Computed values

r2SCAN+rVV10 gives the (112̄0) face of MnYCsBr₆ (P312, #149) (t_film = 14.0 Å) a CBM depth below vacuum of 3.28 eV. SG4 gives an ultrathin sheet of Sb₂SeTe₂ (P2/m, #10) (2-layer stack) a CBM depth below vacuum of 4.47 eV. rVV10 gives a sheet of ScSiSe3 (R-3) (1 layer) a CBM depth below vacuum of 5.00 eV. optB86b-vdW gives an ultrathin sheet of MoWS₂Se₂ (P2/m, #10) (2-layer stack) a CBM depth below vacuum of 3.75 eV. DFT-LDA predicts that the (100) face of Tl₃Cs₂Cl₅ (C2/m, #12) (t_film = 13.3 Å) has a CBM depth below vacuum of 2.33 eV. HLE17 predicts that the (112̄0) face of AlIn₄P₄Sb (Cm, #8) (t_film = 4.2 Å) has a CBM depth below vacuum of 4.35 eV. r2SCAN+D3(BJ) gives the (101̄0) face of HgCdS₂ (R3̄m, #166) (t_film = 5.9 Å) a CBM depth below vacuum of 4.02 eV. DFT-LDA predicts that the (010) face of CaP₄ (P2₁/c, #14) (t_film = 5.2 Å) has a CBM depth below vacuum of 4.63 eV.